Simulation summary

## the gas-phase dissociative ionization e⁻ + Si(SiMe3)Cl3 → SiCl3⁺ + SiMe3 + 2 e⁻
PBE0-D3(BJ)//ωB97X-D3(BJ) results
remark: not checked against measurements
thermochemical threshold energy at 0 K: 11.42 eV

## amorphous InGaZnO_x (In/Ga/Zn molar ratio 1/3/6), O atom (bonded to 1 In, 1 Ga and 2 Zn; to 1 In, 1 Ga and 1 Zn without the defect; 2.59 Å from the defect) at an O vacancy holding one H (charge -1; as H on metal; the missing O was bonded to 2 Ga and 2 Zn; nearest metals Ga at 1.3 Å, Zn at 1.8 Å, Zn at 2.0 Å, Zn at 3.1 Å and Ga at 3.6 Å)
DFT-r2SCAN results
remark: such values missed their lab check; a learned potential made the glass; metals trap two of the electrons, and in HSE06 such forms are almost never as stable as charge +1; includes a lasting rearrangement of the glass
quadrupole coupling C_Q of ¹⁷O: -2.62 MHz
field-gradient asymmetry η: 0.63